First-principles data

| Crystal | Space group | Case | Method | Remark | Result |
|---|---|---|---|---|---|
| the gas-phase reaction Y(OtBu)3 → Y(OtBu)2 + OtBu | - | - | a collision-limit estimate on ωB97M(2)//PBE0-D3(BJ) | not checked against measurements | upper limit of log10 k∞ (k∞ in s⁻¹) at 200 °C -32.3; upper limit of log10 k∞ (k∞ in s⁻¹) at 300 °C -23.3; upper limit of log10 k∞ (k∞ in s⁻¹) at 400 °C -17.0 |
| gaseous PbCl2 | - | name: lead dichloride | ωB97M-V//ωB97X-D3(BJ) | - | Cl 3p contribution to the hole orbital after ionisation without geometry relaxation 70 %; Pb 6s contribution to the hole orbital after ionisation without geometry relaxation 16 %; Pb 6p contribution to the hole orbital after ionisation without geometry relaxation 12 %; √⟨r²⟩ of the orbital emptied upon vertical ionization 2.2 Å |
| gas-phase dissociation ZnMe(NMe2) → ZnMe + NMe2 | - | - | r2SCAN-D4//ωB97X-D3(BJ) | not checked against measurements | bond dissociation energy (BDE) at 0 K 2.75 eV |
| MoO(NH3)* → Mo(NH2)(OH)* on the Mo/N-terminated β-Mo2N(001) surface | - | - | harmonic transition-state theory on rev-vdW-DF2 | this method missed its lab check on barriers; the program warned about an electronic state | log10 of the reverse rate coefficient in s⁻¹ at 300 °C -0.3 |
| InGaZnO4 | No. 10 | Se_O, ordered cation arrangement, at the O site with 1 Ga and 3 In nearest neighbours, mean distance 2.15 Å, net magnetization 1 μB in charge state +1 and 0 μB in charge state 0, metastable structure in charge state +1 | DFT-r2SCAN | one charge is never the lowest (negative U); such barriers missed their lab check, and real ones can be far lower | electron capture barrier Eb (classical, CCD, initial charge state q = +1) 0.27 eV |
| α-cristobalite SiO2(101) with 4.9 single silanols per nm² | - | reaction O-W(NtBu)2(NMe2)* + H2O → O-W(NtBu)2(OH)* + HNMe2 (co-reactant's ligand exchange; following O-H* + W(NtBu)2(NMe2)2 → O-W(NtBu)2(NMe2)* + HNMe2; the grafted W is bonded to one O of the surface), 1.63 nm² cell | HSE06-D3(BJ)//r2SCAN+rVV10 | not checked against measurements | reactant adsorption energy (negative if bound) -0.73 eV; reaction energy from separated reactants to separated products 0.18 eV; best-site reaction energy including product desorption, from separated reactants to separated products (best of the sites found) 0.02 eV; reaction energy excluding product desorption (separated reactants to adsorbed products) -0.70 eV; desorption energy of the volatile product 0.88 eV |
| non-crystalline In-Ga oxide of metal composition In:Ga = 1:1 | - | In atom (bonded to 5 O; 2.66 Å from the defect) at interstitial H (charge +1; as a hydroxyl; nearest metals In at 2.6 Å, In at 2.7 Å, Ga at 2.8 Å, In at 2.8 Å and Ga at 2.9 Å) | HSE06 on r2SCAN geometries | such values missed their lab check, which had only other elements; a learned potential made the glass | ¹¹⁵In quadrupolar coupling constant C_Q 278 MHz |
| the Σ51 (551)[1-10] symmetric tilt grain boundary in fcc Rh | - | - | RPBE | not checked against measurements | W_sep 3.07 J m⁻² |
| a-HfO2 with OH coverage of 6.7 nm⁻² | - | C atom (bonded to 2 C and N) of intact adsorbed aniline, 0.84 nm⁻² coverage | PBEsol ΔSCF on r2SCAN+rVV10 geometries | not checked against measurements; one small patch, and a learned potential made the glass | C 1s XPS chemical shift with respect to aniline in the gas phase (C bonded to N and 2 C) -0.86 eV |
| RhAl | No. 221 | Rh vacancy at the (110) antiphase boundary, R = 1/2[1-11], after in-plane sliding away from the ideal structure | PBEsol on r2SCAN geometries | not checked against measurements; the reference site may not be converged | segregation energy at the site closest to the fault plane (negative = bound) 0.104 eV |
| wurtzite ZnO, 180° domain wall, (31-40) wall plane | - | stepped IDB* (a kink each 3½ cells), propagating through movement of those kinks, under -2% c-plane biaxial strain | r2SCAN+rVV10 | not checked against measurements; small changes of the gap are unreliable | calculated band gap (of a single domain, on the supercell's k-mesh) 1.19 eV; calculated band gap (with the walls, on the supercell's k-mesh) 1.18 eV; E_VBM − E_VBM(single domain) 0.05 eV; CBM relative to the single-domain CBM 0.04 eV |
| Si | - | (N_Si–F_i) defect complex, charge 0, C1 but nearly Cs symmetry, local vibrational mode: the highest of 3, mainly a stretch of Si-F | DFT-r2SCAN | - | ν_harm(¹⁵N) − ν_harm(¹⁴N) for isotopic substitution of the defect N -0.6 cm-1; isotopic shift Δν in the harmonic approximation (³⁰Si relative to ²⁸Si at a site 1.61 Å from the F of the defect) -9.4 cm-1 |